Simulation summary

At the DFT-r2SCAN level, NiAl2GeO6 (01-12) in #146 (remark: may be polar) shows a surface energy of 1.85 J m⁻².

According to G0W0@r2SCAN, with r2SCAN's spin-orbit correction, PbMg2O4 in #51 (light: lamp, lifetime: 1, gap: G0W0, bands: semilocal) has a calculated bandgap of the PV cell absorber of 2.21 eV.

At the DFT-r2SCAN level, LuZrO3F in #166 shows a calculated band gap Eg of 4.46 eV.

At the DFT-r2SCAN level, CoBe2 in #191 shows a net magnetization of 0.00 μB/atom.